Calculated properties

Within r2SCAN+rVV10, Sr₂AgAu₃Bi₄ (space group P-4m2) is found to have a mean Bader effective charge Q_B of Sr of 1.47 e, a mean Bader effective charge Q_B of Ag of -0.14 e, a mean Bader effective charge Q_B of Au of -0.84 e and a mean Bader effective charge Q_B of Bi of -0.07 e.

Within r²SCAN, CsRb2GdF6 (space group C2/m) is found to have a cell volume per atom of 22.9 Å3/atom.

Within r²SCAN, Cu₂Au₃Zn₄ (space group Immm) is found to have an Im ε_inter at ħω = 0.5 eV of 118, an Im ε_inter at ħω = 0.75 eV of 56, an Im ε_inter at ħω = 1 eV of 30, an Im ε_inter at ħω = 1.25 eV of 18, an Im ε_inter at ħω = 1.5 eV of 11 and an Im ε_inter at ħω = 2 eV of 6.3.

Ba₂Mg₂CuP₃ (space group P6₃/mmc) was studied in r²SCAN, where its mean Bader effective charge Q_B of Ba equals 1.33 e, its mean Bader effective charge Q_B of Mg equals 1.60 e, its mean Bader effective charge Q_B of Cu equals 0.00 e and its mean Bader effective charge Q_B of P equals -1.96 e.

Pd₈BiTe₂ (space group C2/m) was studied in r²SCAN, where its g(E_F) equals 0.41 per eV per atom.

Within r²SCAN, Fe₂RhPt (space group P4/mmm) is found to have an Im ε_inter at ħω = 3 eV of 20 and an Im ε_inter at ħω = 5 eV of 6.3.

Within r²SCAN, Mg₉InSn₂ (space group P4/mmm) is found to have a per-atom electron population of the occupied In(5s) states of 1.7, a DOS-weighted average of E − E_F over occupied In 5s states of -5.61 eV, a per-atom electron population of the occupied In(5p) states of 3.6, a DOS-weighted average of E − E_F over occupied In 5p states of -2.46 eV, a per-atom electron population of the occupied Sn(5s) states of 1.8 and a DOS-weighted average of E − E_F over occupied Sn 5s states of -7.51 eV.

Within r²SCAN, Hf6MnIr5 (space group Immm) is found to have a closest Hf–Ir contact distance of 2.71 Å and a closest Hf–Mn contact distance of 2.80 Å.

C₄H₁₀Hg₂O₆P₂ (space group P2₁/c) was studied in HSE, where its theoretical lowest direct bandgap equals 4.66 eV, its theoretical electronic band gap E_g with SOC included equals 4.53 eV and its theoretical lowest direct bandgap including spin-orbit interaction equals 4.67 eV.

Within r²SCAN, MgAuZn₂ (space group Cmcm) is found to have an unscreened Drude plasma energy of 6.90 eV, a lowest unscreened intraband plasma energy over electric-field directions of 5.24 eV, a lowest plasmon frequency of 10.11 eV, a negative of the ratio of the real to the imaginary part of the permittivity at 633 nm of 1.1, a solar absorptance at zero transmittance of 21 % and a visible light transmittance of a 10 nm film of 20 %.

Within r2SCAN+rVV10, NaSH·H₂O (space group C2/m) is found to have a cell volume per atom of 14.4 Å3/atom.

Mg₂ScPN₄ (space group Pmn2₁) was studied in r²SCAN, where its cell volume per atom equals 11.7 Å3/atom.

Y3Rh7Zn2 (space group R-3m) was studied in r²SCAN, where its real part of the relative permittivity at 633 nm equals -8.2 and its ε″(633 nm) equals 27.

Within r²SCAN, La₂Ir₃ZnSn₄ (space group P-4m2) is found to have an Im ε_inter at ħω = 3 eV of 9.6 and an Im ε_inter at ħω = 5 eV of 9.1.

Within r²SCAN, HfNi2ZnAl4 (space group I4/mmm) is found to have an electric field gradient (EFG) V_zz at hafnium nuclei of -0.35 ×10²¹ V/m², an asymmetry parameter of the electric field gradient at Hf of 0.00, an abs(C_Q) for Hf of 28.4 MHz, a highest Hf NQR frequency of 6.08 MHz, an electric field gradient (EFG) V_zz at nickel nuclei of -1.73 ×10²¹ V/m² and an asymmetry parameter of the electric field gradient at Ni of 0.00.

LaZrIn₆ (space group P4/mmm) was studied in r²SCAN, where its 5d-projected local density of states at the Fermi level per eV per lanthanum atom equals 0.33, its 4f-projected local density of states at the Fermi level per eV per lanthanum atom equals 0.13, its 4d-projected local density of states at the Fermi level per eV per zirconium atom equals 0.72, its 5s-projected local density of states at the Fermi level per eV per indium atom equals 0.079 and its 5p-projected local density of states at the Fermi level per eV per indium atom equals 0.19.